Q: What does HSE06+D3 give for Hf2S (P63/mmc, No. 194)?
A: The total magnetic moment per atom is 0.00 Bohr magnetons per atom.